First-principles data

We ran LDA on L12 scandium trialuminide (space group Pm3̄m) (pressure: 12 GPa) and found that its D(E) averaged from about 0.2 eV below to about 0.2 eV above E_F is 0.290 states/eV per atom and its average electron speed at the Fermi level is 7.822 10⁵ m/s.

When a sheet of TiMo2S6 (on the lattice of TiSn2S6) is calculated with PBEsol, the D(E) averaged from about 0.2 eV below to about 0.2 eV above E_F is 0.529 states/eV per atom.

We ran PBEsol on ZrSiCSn (space group Pmm2) and found that its D(E) averaged from about 0.2 eV below to about 0.2 eV above E_F is 0.686 states/eV per atom.

When Ga4As3 (space group R-3m) is calculated with PBEsol (remark: doubtful), the D(E) averaged from about 0.2 eV below to about 0.2 eV above E_F is 0.407 states/eV per atom.

We ran PBE on Ba₂CuCl₄I₂ (space group I4/mmm) and found that its D(E) averaged from about 0.2 eV below to about 0.2 eV above E_F is 0.237 states/eV per atom, its spin polarization near the Fermi level is -3.55 % and its maximum spin magnetic moment on a single atom is 0.136 μB.

We ran PBEsol on a freestanding sheet of RuPd₄AlI₂ (+1% in-plane biaxial strain) and found that its D(E) averaged from about 0.2 eV below to about 0.2 eV above E_F is 0.906 states/eV per atom, its elastic strain energy is 1.794 meV/atom and its average in-plane stress (tensile positive) is 1.192 N/m.

We ran PBE on hafnium diboride (space group P6/mmm) (in the unit cell of TaB₂) and found that its D(E) averaged from about 0.2 eV below to about 0.2 eV above E_F is 0.098 states/eV per atom.

When barium disilicide (space group P6/mmm) is calculated with PBE, the D(E) averaged from about 0.2 eV below to about 0.2 eV above E_F is 0.635 states/eV per atom, the average electron speed at the Fermi level is 5.468 10⁵ m/s and the relative total energy (Pnma phase taken as zero) is 40.75 meV/atom.

We ran vdW-DF-cx on ordered Ti₀.₂Zr₀.₈N (space group Immm) and found that its D(E) averaged from about 0.2 eV below to about 0.2 eV above E_F is 0.355 states/eV per atom.

We ran PBEsol on In₂O₂Te (space group I4/mmm) and found that its D(E) averaged from about 0.2 eV below to about 0.2 eV above E_F is 0.202 states/eV per atom.

We ran rSCAN on Pb₄C₃Ge (space group P4̄m2) (pressure: 2 GPa) (remark: doubtful) and found that its D(E) averaged from about 0.2 eV below to about 0.2 eV above E_F is 0.162 states/eV per atom.

When ZrHfCN (space group R3m) is calculated with rev-vdW-DF2, the D(E) averaged from about 0.2 eV below to about 0.2 eV above E_F is 0.241 states/eV per atom and the average electron speed at the Fermi level is 8.407 10⁵ m/s.

We ran LDA on HFeSe2 (space group Pnnm) (+1.5% biaxial strain in the (100) plane) and found that its D(E) averaged from about 0.2 eV below to about 0.2 eV above E_F is 0.585 states/eV per atom, its spin polarization near the Fermi level is 10.67 %, its maximum spin magnetic moment on a single atom is 0.614 μB, its elastic strain energy is 3.343 meV/atom and its mean in-plane stress σ_∥ (positive = tensile) is 2.738 GPa.

We ran SCAN on ordered ReS₁.₅Se₀.₅ (space group Pm) and found that its D(E) averaged from about 0.2 eV below to about 0.2 eV above E_F is 0.259 states/eV per atom.

When ordered Hf₀.₅Ti₀.₅Si (space group P2₁/m) ((001)-plane biaxial strain: +1.6%, cell clamped out of plane) is calculated with LDA, the D(E) averaged from about 0.2 eV below to about 0.2 eV above E_F is 0.284 states/eV per atom.

We ran rVV10 on TaWSe₄ (space group P6̄m2) and found that its D(E) averaged from about 0.2 eV below to about 0.2 eV above E_F is 0.447 states/eV per atom.